| compound | space group | system | theory | remark | result |
|---|---|---|---|---|---|
| (101) surface of α-cristobalite SiO2 with 4.9 Q³ silanols per nm² | - | reaction Y-O-H* + Zr(NMe2)4 → Y-O-Zr(NMe2)3* + HNMe2 (next cycle's ligand exchange; following O-H* + YCp3 → O-Y(C5H5)2* + CpH and then O-Y(C5H5)2* + H2O → O-Y(C5H5)(OH)* + CpH and then O-Y(C5H5)(OH)* + H2O → O-Y(OH)2* + CpH; the grafted Y is bonded to three O and one OH of the surface), lateral cell size 1.63 nm² | rev-vdW-DF2//r2SCAN+rVV10 | r2SCAN+rVV10 missed its lab check on barriers; a barrierless path may exist; a lower path may exist; a surface group had already gained or lost an atom, unlike in the equation; the starting fragment isn't quite the equation's | Ea (from the adsorbed state) 0.43 eV; ETS relative to the separated reactants -1.35 eV; reverse energy barrier from the product state before desorption 0.84 eV; maximum rise in energy from any state to a later one on the full reaction and desorption profile 0.87 eV |
| heavily carbon-doped AlP (F-43m, 1.5×10²¹ dopant atoms/cm³ on 6.25% of the phosphorus sites) | - | periodic dopants in charge state q = 0, undoped lattice parameters from r2SCAN, w/o SOC | r2SCAN | not checked against measurements | EF depth below EV (undoped host in the RBA, same hole density p) 0.207 eV; Fermi-level DOS of the undoped crystal in the rigid-band approximation (RBA) at the same hole density p 1.1e+22 per eV per cm³ |
| hydroxylated (001) surface of monoclinic HfO2 with 7.6 bridging OH groups per nm² | - | surface O atom (bonded to H and 2 Hf, and to Al of the adsorbate; 0.1 Å above the adsorbate-free surface's top heavy atom) beside the adsorbed product of the step O-H* + AlMe2Cl → O-AlMeCl* + CH4, coverage = 0.95/nm2 | HSE06 ΔSCF on r2SCAN+rVV10 geometries | its lab check passed, but had no case like this; the product may have lower forms | O 1s binding energy (referenced to the vacuum level of the adsorbate-free surface, calibrated to one measured line) 537.37 eV; ΔEB(O 1s) relative to the substrate line 2.06 eV |
| GeSe in the amorphous state | - | reaction Ge-Ge + CH3OH → Ge-OCH3 + H-Ge of one molecule with one Ge-Ge bond, for the bond with the lowest-energy transition state found | r2SCAN+rVV10 | barely checked against measurements; a learned potential made the glass; probably about 0.2 eV too low, to judge by coupled cluster on molecules; a higher saddle may lie on the way | barrier to reaction from the molecule's energetically most favourable state beside the bond 0.64 eV |
| RuO2/o-ZrO2/RuO2 stack in short circuit ((001)-oriented Pca2_1 film, O-terminated (100) electrodes) | - | 8 cation planes thick, rutile RuO2 strained to fit the film, abrupt single-domain model, polarization counted from cubic fluorite, polarized from bottom to top, with one O moved from the film's outermost layer into the electrode at the bottom interface, one per 80 Å², neutral cell | r2SCAN+rVV10 | not checked against measurements; an electrode reconstructed; the film's middle turned into the tetragonal phase | vacancy–Zr NN distance in the optimized structure 2.18 Å; vacancy–Ru NN distance in the optimized structure 2.00 Å; vacancy–O NN distance in the optimized structure 2.12 Å; relaxed nearest-neighbour distance from the displaced O to Ru 1.97 Å; distance from the moved O to the nearest O (after relaxation) 1.40 Å |
| pristine (1-102) facet of α-phase Al2O3 | - | surface Al atom (bonded to 5 O, and to O of the adsorbate; 0.2 Å below the adsorbate-free surface's top heavy atom) beside intact adsorbed EtOH, coverage = 0.82/nm2 | r2SCAN+rVV10 | - | smallest bonded Al–O distance 1.78 Å; longest Al-O bond distance 2.07 Å; length of the Al-O bond to the adsorbed species 1.91 Å |
| Si-O bond cleavage in Si(C(CH3)3)(OH)2-OSiH3 by H3PO4 in aqueous solution (low-k film or silane monolayer cluster model) | - | 1 M etchant, 3 more waters treated explicitly, associative channel, distinct from the lowest-lying path found | ωB97M-V/C-PCM//B3LYP-D4 | this method missed its lab check | ΔG‡ at 25 °C (maximum rise in G from the reactants or any prior minimum) 103.2 kJ mol⁻¹ |
| interstitial O near the interface of amorphous HfO2 on amorphous In2O3 | - | 0.3 Å into the amorphous HfO2 from interface 2, bonded to 1 Hf + 2 O at charge +2, bonded to 3 Hf at charge -2, Fermi level at the VBM of amorphous In2O3, against O2 molecules | HISS | one site in one model; not converged with the cell's size; its depth differs with its charge; not checked against measurements | ΔHf (q = -1) 3.13 eV |
| Zr2Al2O7 in the amorphous state | - | one N2 molecule, at one cell's bottleneck, in a ring of 3 Al, 2 Zr and 5 O atoms, centred 1.45 Å from the nearest atom of the undisturbed glass, closest contact N to O 2.20 Å | PBE0-D3(BJ) on r2SCAN+rVV10 geometries | not checked against measurements; a learned potential made the glass; bonds of the glass change; for the intact gas, which may also react with the glass; a lower path may be missing | ETS − E_gas for permeation (TS: highest point of the easiest path through the glass, gas: free-gas reference state) 5.16 eV; percolation barrier for diffusion through the glass, measured from the deepest site 4.13 eV |
| amorphous InGaZnO4 with 6.9 OH per nm² | - | those unreacted O-H bonds that were held in place (3 per cell) around the step O-H* + O-SiH2(NHtBu)* → (O)2SiH2* + tBuNH2 (earlier: SiH2(NHtBu)2 binds at O-H and loses NHtBu as tBuNH2), 1.2 nm² cell | finite-field PBEsol | not checked against measurements; one small patch, and a learned potential made the glass; the product may have lower forms; each bond is taken as a local mode | summed IR stretch intensity (after the step, E ⊥ surface) 53 km/mol |
| corundum-type gallium oxide | - | substitutional carbon impurity at the oxygen site | r2SCAN | - | Bader charge on C for defect charge state q = +6 2.35 e |
| molybdenum | Im-3m, #229 | decohesion at a (100) layer of lithium atoms substituting for molybdenum, lithium sheet concentration 2.52/nm², equivalent to 1 in every 4 primitive planar cells, neutral supercell, split at an interlayer distance of 1.58 Å | r2SCAN | not checked against measurements; r2SCAN probably overstates the clean faces' magnetism | relaxed W_sep (total for the two surfaces) 5.77 J m⁻² |
| clean Si(111)-2×2 with adatoms | - | reaction SiF4(g) → SiF3* + F* (dissociative adsorption; SiF3 goes to the Si rest atom and F to the Si adatom) at an adatom and the nearest rest atom (bare Si and bare Si), 1.54 nm² cell | r2SCAN+rVV10 | - | ZPE contribution to Ea (from the adsorbed state) -0.02 eV; ΔZPE (separated reactants → transition state) -0.01 eV; change in zero-point energy upon adsorption, before any reaction 0.01 eV; zero-point correction to the reaction energy from the separated reactants to the product 0.03 eV |
| insertion Ga(CH3)3(g) + SiHCl(g) → Ga(SiHClCH3)(CH3)2(g) | - | - | r2SCAN-D4//ωB97X-D3(BJ) | - | heat of reaction ΔH at 298 K -232.3 kJ mol⁻¹ |
| aluminum nitride | - | substitutional iron impurity at the aluminum site, charge +1, spin 2, about C3v symmetry, nucleus: Al with 4 N at 1.87 to 1.95 Å, 3.12 Å from the atom with the most spin, mean of 3 alike | HSE06 | - | quadrupole coupling constant CQ(²⁷Al) 6.66 MHz; electric field gradient asymmetry parameter 0.55; net unpaired spin inside the atomic Voronoi polyhedron 0.008 electrons; s-orbital spin population in the atom's PAW sphere 0.002 electrons; p-projected spin magnetization within the atom's PAW sphere 0.005 electrons |
| TiB2 | P6/mmm | Zn migration by the interstitial mechanism | PBEsol on r2SCAN geometries | not checked against measurements | migration barrier within the (001) plane 1.89 eV; migration barrier in all three dimensions 2.29 eV; true interstitial energy above the ground-state configuration on a host lattice site 1.64 eV; diffusion barrier between interstitial sites, excluding paths that rest on a host atom's site 0.25 eV |